At the r2SCAN+rVV10 level, HfZrO4 (space group I41/a, #88) (remark: doubtful: it includes the strain energy of another functional's geometry) shows an energy relative to the Pmmn phase of -0.43 meV atom⁻¹. According to GGA-PBE, Ta2O5 (space group Cmmm, #65) has an energy relative to the Pmmn phase of 0.13 meV atom⁻¹.